Simulation summary

r2SCAN run on anatase-type ZrO2 in I41/amd, P substituting for O, 1 in 20 finished: lattice constant c = 10.68 Å, mean distance from the doped site to its 3 nearest neighbours = 2.524 Å, change in volume per atom = 2.838 %
PBEsol run on praseodymium in P63/mmc finished: lattice constant c = 5.462 Å, density = 10.20 g/cm³; vs experiment: Pr (hcp, P63/mmc): density 6800 kg/m³, or 6.8 g/cm³